DFT results

Q: What does r2SCAN+rVV10 give for P replacing Hf in 1T-hafnium disulfide (remark: this charge state isn't settled)?
A: The nearest-neighbour P–S distance, charge state +1 is 2.29 Å, the off-center distance of the P dopant, charge state +1 is 0.01 Å, the nearest-neighbour P–S distance, charge state -1 is 2.40 Å and the off-center distance of the P dopant, charge state -1 is 0.01 Å.

Task: estimate the HSE result for P replacing Cd in greenockite (cadmium sulfide) (remark: this charge state isn't settled).
Answer: nearest-neighbour P–S distance, charge state +3 2.08 Å, off-center distance of the P dopant, charge state +3 0.01 Å, nearest-neighbour P–S distance, charge state +1 2.17 Å and off-center distance of the P dopant, charge state +1 0.08 Å